Calculated properties

formula & symmetry & theory & mass that the first step gives off as Te [%] \\
\hline
CaMg4Te5 & C2/m, No. 12 & r²SCAN+rVV10 & 65.8 \\
ordered Ba0.2Ca0.8Te & I4/mmm, No. 139 & r²SCAN+rVV10 & 54.6 \\
CaMg3Te4 & P4/mmm & r²SCAN+rVV10 & 61.4 \\
CaRb3Te7Y3 & R3m, No. 160 & r²SCAN+rVV10 & 29.6 \\